Simulation summary

| Crystal | Symmetry | Case | Method | Remark | ¹⁴N NQCC [MHz] | Spin-up minus spin-down electron count in the atom's Voronoi cell [electrons] |
|---|---|---|---|---|---|---|
| wurtzite AlN | P63mc | vanadium (V, which isn't a vacancy) on Al's site, charge +1, spin 1/2, about Cs symmetry, nucleus: N with 1 V at 1.87 Å and 3 Al at 1.92 to 1.96 Å, 1.87 Å from the atom with the most spin | r²SCAN on HSE06 geometries | sensitive to the k-mesh | 0.37 | -0.010 |